wolfram (Pm-3n), substitutional magnesium atom (12-fold site), 1 out of 32 by SevenNet-0 (machine-learned potential) → substitution energy 0.95 eV